Simulation summary

When Hf2ZrTiO8 (P2, monoclinic) (-1% biaxial strain in the (001) plane) is calculated with PBEsol, the longest Ti–neighbour distance in the first coordination sphere is 2.031 Å and the ε_zz (z normal to the (001) plane) is 1.402 %.
We ran PBEsol on Rb2SnPbI6 (P4/mmm) and found that its E_f is -1.1 eV per atom.
We ran PBE on Co3NiSi8 (Cmmm, orthorhombic) (+2% biaxial strain in the (010) plane, other dimensions held) and found that its calculated electronic band gap is 0.0 eV.
We ran optB88-vdW on WReSe4 (P-6m2, hexagonal) and found that its total magnetic moment per atom is 0.1 μB per atom.
When TaRuS4 (P21/c) is calculated with MACE-MPA-0 (machine-learned potential), the E_f is -0.5 eV per atom.
We ran PET-OMat-S (machine-learned potential) on LiCo2S2O2 (Cm) (+2.4% biaxial strain in the (001) plane) and found that its volume per atom is 13 A^3/atom.
We ran PET-OMAD-S (machine-learned potential) on Ta2TiVC4 (P2/m, monoclinic) (+2% biaxial strain in the (010) plane, other dimensions held) and found that its total energy per atom referenced to zero strain is 16.06 meV per atom and its ⟨σ_∥⟩ (tension positive) is 12.11 GPa.
We ran optB88-vdW on CoAgCu (P3m1, trigonal) and found that its average DOS within approximately ±0.4 eV of the Fermi level is 0.879 states/eV per atom and its max. atomic spin moment m_s is 1.632 Bohr magnetons.